When SnCdAg$_2$Se$_2$S$_2$ (C2, monoclinic) is calculated with DD-RSH-CAM with spin-orbit coupling, the theoretical excess of the least direct gap over the band gap by DD-RSH-CAM is 0.00 eV.
We ran the study of a defect (r2SCAN+rVV10, against HSE06's band edges) on Cu$_\text{Mg}$ in ordered MgSe$_{0.75}$S$_{0.25}$ (R3m, rhombohedral) and found that its defect's formation energy in mid-gap, under the growth that favours it is 0.61 eV.